Computed values

NbTiCN (Cm, monoclinic), (001)-plane biaxial strain: +1.5%
functional: GGA-PBEsol
calculated energy gap: 0.00 eV

Zn₅Cd₃S₈ (P3m1, trigonal)
functional: PET-MAD-S 1.6 (machine-learned potential)
enthalpy of formation: -0.92 eV per atom

In₄PAs₂Sb (Aem2, orthorhombic)
functional: GFN1-xTB (tight binding)
highest zone-center phonon frequency of the computed cell: 321.4 cm⁻¹
total-energy difference E − E(ordered Pmm2): -3.159 meV per atom

Al₂YSi₂ (P-3m1, trigonal), under uniaxial strain of +2.4% in the [1-100] direction
functional: LAK
D(E) averaged from about 0.2 eV below to about 0.2 eV above E_F: 0.289 states/eV per atom

ScGa₂BN₄ (Pm, monoclinic)
functional: r²SCAN
m_e*: 0.28 m_e

VTaLiNaO₆ (R3, rhombohedral), (11-20)-plane biaxial strain: +2.4%
functional: DFT-LDA
E_strain: 8.272 meV per atom
avg. in-plane stress (+ = tension): 5.489 GPa

CaCdF4 (P4/mmm), -0.8% biaxial strain in the (100) plane
functional: PET-OMAD-S+D3(BJ) (machine-learned potential)
remark: without LO-TO splitting
highest phonon wavenumber at q = 0 (without LO–TO splitting): 400 cm⁻¹

CuPd2AuSn2 (P-3m1)
functional: optB88-vdW
D(E) averaged from about 0.2 eV below to about 0.2 eV above E_F: 0.275 states/eV per atom

ZrNiO₃ (R-3, rhombohedral)
functional: GGA-PBEsol
net magnetization: 0.00 μB per atom

TaBiBa₂O₆ (Pmm2, orthorhombic)
functional: GGA-PBEsol
enthalpy of formation: -2.53 eV per atom

Cd₃SSeTe (Cc, monoclinic)
functional: GGA-PBE
remark: doubtful: it includes the strain energy of another functional's geometry
enthalpy of formation: -0.56 eV per atom

molybdenum ditelluride, 2D form, uniaxial strain of +1.5% parallel to the shortest primitive vector
functional: GGA-PBE
E_strain: 1.619 meV per atom
2D uniaxial stress σ (positive in tension): 0.982 N/m

AgLuSSe (I4₁md, tetragonal)
functional: PET-MAD-S 1.6 (machine-learned potential)
mean atomic volume: 22.2 Å3/atom

ZrHfGe₂O₈ (I-4m2, tetragonal), (001)-plane biaxial strain: -3%
functional: SevenNet-l3i5 (machine-learned potential)
mean atomic volume: 11.5 Å3/atom

beta-lithium nitride
functional: GGA-PBEsol
remark: without LO-TO splitting
highest phonon wavenumber at q = 0 (without LO–TO splitting): 617 cm⁻¹

CuNiCo (Cm, monoclinic), under uniaxial strain of -1% in the [010] direction
functional: GGA-PBEsol
longest Co bond length in the first coordination shell: 2.524 Å
mean strain normal to the load axis: 0.329 %

ZrHfS₂Se₂ (Pm, monoclinic)
functional: PBE+D3(BJ)
remark: without LO-TO splitting
highest phonon wavenumber at q = 0 (without LO–TO splitting): 306 cm⁻¹

Al₂GaScN₄ (Pm, monoclinic), (010)-plane biaxial strain: +1.5%
functional: r²SCAN
remark: without LO-TO splitting
highest phonon wavenumber at q = 0 (without LO–TO splitting): 720 cm⁻¹

SnAl₂PbO₆ (Fm-3m, cubic)
functional: GGA-PBEsol
mean atomic volume: 10.4 Å3/atom

NbReS4, sheet
functional: GGA-PBE
EA: 4.48 eV

aluminum niobate (P2₁/c, monoclinic)
functional: GW (G0W0 from PBE)
calculated minimum direct energy gap: 3.392 eV

Mo₃TaSeTe₇, 2D form
functional: PBE+D3(BJ)
mean NN distance: 2.722 Å
out-of-plane distance between the outermost atoms: 10.75 Å
a: 3.398 Å
b: 6.320 Å
mean Ta-site bond distance (CN = 8): 2.817 Å

SnCs₂Br₃I₃ (Fmm2, orthorhombic)
functional: GGA-PBE
mean atomic volume: 44.5 Å3/atom

Ti3Se5S, sheet
functional: GGA-PBE
a: 6.091 Å
mean NN distance: 2.500 Å
out-of-plane distance between the outermost atoms: 3.121 Å
d_min(Ti–first shell): 2.418 Å
longest Ti bond length in the first coordination shell: 2.579 Å